[transition-state theory on optB88-vdW//r²SCAN+rVV10 (no better than guessing on published processes)] surface pair a-Si3N4 (NH2 at 4.3 nm⁻², NH at 4.3 nm⁻²) versus a-SiO2 (OH at 4.1 nm⁻²), initial uptake of bis(tert-butylimido)bis(dimethylamido)molybdenum with no inhibitor, precursor pressure of 10 Pa (remark: r2SCAN+rVV10 missed its lab check on sticking probabilities; first steps on ideal surfaces, not a film's selectivity; one patch of a glass that a learned potential made; the slab has a lower form; this approach missed its lab check on selectivity; uptake on SiO2 may be too high): log10 of the uptake rate on Si3N4 over that on SiO2 (150 °C) = -2.8, log10 of the uptake rate on Si3N4 over that on SiO2 (250 °C) = -4.0, log10 of the uptake rate on Si3N4 over that on SiO2 (350 °C) = -4.8